DFT results

Crystal & Space group & Method & Result \\
\hline
ScY$_{2}$Ga$_{2}$N$_{5}$ (scandium yttrium gallium nitride) & No. 44 & DFT (r2SCAN) & lowest ω$_{opt}$(Γ) (< 0 if imaginary) 53.86 1/cm \\
AlInSe$_{3}$ (aluminum indium selenide) & No. 160 & rev-vdW-DF2 & CBM effective mass 0.11 m_e \\